Simulation summary

Task: estimate the GFN1-xTB (tight binding) result for SnGe₂Si (space group Cm) (50% unlike-species pairs, Cm ordering).
Answer: total energy minus that of the Cm configuration in which 62% of pairs are unlike 26.92 meV atom⁻¹